First-principles data

Crystal & Symmetry & Case & Functional & Remark & Surface energy σ [J m-2] \\
\hline
Ra2ZrTiO6 & Fm-3m & (210) surface & r²SCAN & - & 1.04 \\
(0001)-oriented hexagonal Mn2SbTe surface & P-6m2, #187 & - & r²SCAN & - & 0.49 \\
(100)-oriented CsCl-type MgLa surface & - & - & r²SCAN & - & 0.89 \\
(010)-oriented monoclinic Al4AgK3O8 surface & P2_1/c, #14 & - & r²SCAN+rVV10 & perhaps lowered by a distortion & 1.47 \\
tetragonal ZrSi (zirconium monosilicide) & I4_1/amd, #141 & (112) facet & r²SCAN & - & 1.58 \\
Mo3B2 & P4/mbm & (221) surface & r²SCAN & - & 3.07 \\
(120)-oriented orthorhombic magnesium silicon nitride surface & Pna2_1, #33 & - & r²SCAN & - & 2.30 \\
(021)-oriented monoclinic Ga2TlNaTe3 surface & C2/m, #12 & - & r²SCAN+rVV10 & perhaps lowered by a distortion & 0.38 \\
(110)-oriented tetragonal TiZn2GeN4 surface & I-4, #82 & - & r²SCAN & - & 1.85 \\
(001)-oriented monoclinic Hg2PoSe surface & P2/m, #10 & - & r²SCAN+rVV10 & - & 0.22 \\
(100)-oriented tetragonal NbSr3O5 surface & P4/mmm, #123 & - & r²SCAN+rVV10 & - & 1.01 \\
(103)-oriented orthorhombic POBr surface & P2_12_12_1, #19 & - & r²SCAN+rVV10 & perhaps lowered by a distortion & 0.12 \\
(0001)-oriented rhombohedral ScLiS2 surface & R-3m, #166 & - & r²SCAN & may be polar & 1.42 \\
(10-11)-oriented hexagonal BiSc2Te surface & P-6m2, #187 & - & r²SCAN+rVV10 & - & 1.04 \\
(01-12)-oriented rhombohedral NbTaScCaO3N3 surface & R3, #146 & - & r²SCAN & - & 1.44 \\
cubic BeAl2O4 (beryllium aluminate) & Fd-3m, #227 & (310) facet & r²SCAN & may be polar & 2.07 \\